According to PBEsol, CrFe3Co4 [Fmm2] has a magnetic moment of 0.28 μB per atom. At the PBEsol+U level, LiZnCdGaSe₄ [No. 82] shows a hole mass (harmonic mean over directions) of 0.378 m_e and an energy of mixing from LiZn2GaSe4 and LiCd2GaSe4 in the I-42m structure of -1.613 meV/atom. At the rVV10 level, rhombohedral BiI₃ shows an elastic constant C44 of 7.20 GPa and a Poisson's ratio (Hill average) of 0.285. According to r²SCAN, the (111) face of Cs₂OsCl₆ [No. 225] (11.7 Å thick film) has a mean distance to the nearest neighbour of 2.628 Å, a distance between the film's outermost nuclei of 8.761 Å and a shortest distance between two atoms of 2.343 Å. At the LDA level, neutral V_Pt (next to 4 Ag and 8 Pt) in Pt₃Ag₅ [No. 123] (32-atom supercell) shows a density of states within about 0.4 eV of the Fermi level of 0.700 states/eV per atom. According to r²SCAN, Ge_As (next to 6 Fe and 3 Mn) in MnFeAs [No. 189] (site fraction 1/9) has a density of states within about 0.4 eV of the Fermi level of 0.418 states/eV per atom, a spin polarisation near the Fermi level of -1.50 %, a net spin moment of the cell of 42.59 μB and a largest spin moment on one atom of 3.470 μB. According to r2SCAN+D3(BJ)-ATM, the (010) face of ScNbO₄ [No. 15] (5.2 Å thick film) (remark: doubtful: the cells may differ in a second way, such as a distortion that only some of them made, so their differences needn't come from the stated change) has an electron affinity of 2.87 eV. According to r²SCAN, Rb2SnBr5Cl [I4mm] has a density of 3.955 g/cm³, a mean distance to the nearest neighbour of 2.839 Å, a lattice constant a of 7.573 Å, a lattice constant c of 10.61 Å, a mean distance from Br to its nearest neighbour of 2.619 Å and a mean distance from Cl to its nearest neighbour of 2.460 Å.